Computed values

Within r²SCAN+U+rVV10, V₂Te₂O₇F₂ (space group P1̄) (300 K) is found to have a 100 × τ_4ph⁻¹/τ_total⁻¹ for heat-carrying modes of 17 and an off-diagonal contribution to lattice thermal conductivity in percent of 13.
Within DFT-r2SCAN, CaB₂O₄ (calcium metaborate) (space group Pbcn) (300 K) is found to have a 100 × τ_4ph⁻¹/τ_total⁻¹ for heat-carrying modes of 10 and an off-diagonal contribution to lattice thermal conductivity in percent of 9.
scheelite-type sodium pertechnetate (space group I4₁/a) (300 K) was studied in DFT-r2SCAN, where its 100 × τ_4ph⁻¹/τ_total⁻¹ for heat-carrying modes equals 28 and its off-diagonal contribution to lattice thermal conductivity in percent equals 25.
CoSO4·H2O (space group C2/c) (at 300 K) was studied in r²SCAN+U, where its 100 × τ_4ph⁻¹/τ_total⁻¹ for heat-carrying modes equals 13 and its off-diagonal contribution to lattice thermal conductivity in percent equals 9.
BaP2O6 (space group P21/c) (at 300 K) was studied in DFT-r2SCAN, where its 100 × τ_4ph⁻¹/τ_total⁻¹ for heat-carrying modes equals 9 and its off-diagonal contribution to lattice thermal conductivity in percent equals 20.
metavariscite-type InPO₄·2H₂O (300 K) was studied in DFT-r2SCAN, where its 100 × τ_4ph⁻¹/τ_total⁻¹ for heat-carrying modes equals 12 and its off-diagonal contribution to lattice thermal conductivity in percent equals 17.
Within DFT-r2SCAN, juangodoyite Na₂Cu(CO₃)₂ (300 K) is found to have a 100 × τ_4ph⁻¹/τ_total⁻¹ for heat-carrying modes of 11 and an off-diagonal contribution to lattice thermal conductivity in percent of 20.
InHf₂(PO₄)₃ (space group R3̄c) (300 K) was studied in DFT-r2SCAN, where its 100 × τ_4ph⁻¹/τ_total⁻¹ for heat-carrying modes equals 23 and its off-diagonal contribution to lattice thermal conductivity in percent equals 45.